Simulation summary

| Compound | Symmetry | System | Functional | Remark | Result |
|---|---|---|---|---|---|
| SrAl12 | C2/m | - | BEEF-vdW | - | density of states within about 0.4 eV of the Fermi energy 0.422 states/eV per atom |
| (001)-oriented Ni₄Au₂Sn₇ surface | C2/m | 8.2 Å thick | r²SCAN | - | average nearest-neighbor distance 2.556 Å; geometric slab thickness excluding atomic radii 6.942 Å; minimum distance between any two atoms 2.511 Å |
| Ti6CoCu5 | C2/m | (001) surface, 18.9 Å film | GGA-PBEsol | - | net magnetic moment μ 0.17 μB/atom |
| SnGeSe₄ | P2₁/m | - | HSE06+D3 | - | calculated Eg (direct) 0.992 eV |
| P₂S₃ (diphosphorus trisulfide) | Pmn2₁ | 2D slab, 3L | r2SCAN+D3(BJ) | - | CBM depth below vacuum 3.68 eV |
| (110)-oriented TaRh₂Al surface | P4/mmm | 8.1 Å thick | r²SCAN | - | average nearest-neighbor distance 2.597 Å; geometric slab thickness excluding atomic radii 6.378 Å; minimum distance between any two atoms 2.540 Å |
| (112̄0)-oriented InGaAsSb surface | P3m1 | 8.6 Å thick | optB88-vdW | - | CBM depth below vacuum 3.88 eV |
| (311)-oriented cubic dicalcium stannide surface | Fm3̄m | 11.3 Å thick | PBEsol+D3(BJ) | doubtful: it includes the strain energy of another functional's geometry | surface energy 1.22 J m-2 |
| Sc2Hf3N4 | P-3m1 | Pb substituting for Hf (3-fold site), 1 in 12 | GGA-PBEsol | - | substitution energy 3.14 eV |
| MgScAg₁₀ | Imm2 | - | r²SCAN | - | average distance between Mg and its 12 nearest neighbours 2.914 Å |
| MgCu₂SiSe₃Te | Cm | substitutional Ge impurity at the Si site, 1 out of 4 | HISS | - | calculated largest spacing between adjacent energy levels near the Fermi level 2.028 eV; calculated electronic gap between occupied and empty levels 2.028 eV |
| (112̄0)-oriented Mn₂AsSb surface | P6̄m2 | 7.5 Å thick | GGA-PBEsol | - | vacuum work function 4.50 eV |
| Nb₄N₅ | I4/m | substitutional S impurity at the N site (4-fold site), 1 out of 20 | GGA-PBEsol | - | density of states within about 0.4 eV of the Fermi energy 0.323 states/eV per atom |
| Hg₂Zn₄S₅Se | P3m1 | neutral vacant Hg site (site 2 of 2), cell size N_atoms = 36 | r2SCANh | doubtful: the run may have ended in a false, metastable or unconverged electronic or spin state | calculated largest spacing between adjacent energy levels near the Fermi level 0.985 eV; calculated electronic gap between occupied and empty levels 0.000 eV; M_tot per cell 0.500 μ_B; maximum local spin moment 0.086 μ_B |
| L12 TiAl3 | Pm-3m | - | r2SCAN-L | - | density of states within about 0.2 eV of the Fermi energy 0.578 states/eV per atom; average electron speed at the Fermi level 5.163 10⁵ m/s |
| (010)-oriented HfNb₂P surface | Cmcm | 4.9 Å thick | r2SCAN+SOC | doubtful: it includes the strain energy of another functional's geometry | surface energy 2.36 J m-2 |